r2SCAN on r2SCAN+rVV10 geometries gives a slab model of the orthorhombic Pbcn ZrO2 (100) surface (free-standing, 6 cation layers) (5.0 × 5.6 × 5.2 Å cell setting, bare surfaces, lateral lattice parameters relaxed, areas from the unrelaxed slab) (remark: not checked against measurements; the Pbcn crystal isn't quite a minimum; the film left that phase as it relaxed, and what it became depends on the search) an excess energy per surface area (mean of both faces, relative to the crystal) of 1.225 J/m², an energy relative to the bulk monoclinic (P21/c) phase of 496.7 meV per cation and a magnitude of the difference between its faces' vacuum levels of 0.00 eV. HISS gives vanadium (V, which isn't a vacancy) on Mg's site in MgO (Fm-3m) (net spin 1 μB at charge +2 and 2 μB at charge +1) (remark: this method missed its lab check) a transition level above valence band (+2/+1) of 2.00 eV and a transition level below conduction band (+2/+1) of 5.81 eV. rev-vdW-DF2 predicts that monolayer SnS2 on monolayer GaS in parallel alignment, on sliding from AbbA BcA to AbbA CaB registry (atomic planes listed from the bottom, A/B/C for anions, layers strained to share one in-plane unit cell) (remark: not checked against measurements) has a peak interlayer shear stress (out of AbbA BcA stacking) of 309 MPa. B2GP-PLYP-D3(BJ)//ωB97X-D3(BJ) gives the gas-phase ion-pair formation e⁻ + Ge(OH)(iPr-amd) → Ge(OH)⁺ + iPr-amd⁻ + e⁻ (iPr-amd: N,N'-diisopropylacetamidinato) (remark: not checked against measurements) a thermochemical threshold energy at 0 K of 8.76 eV.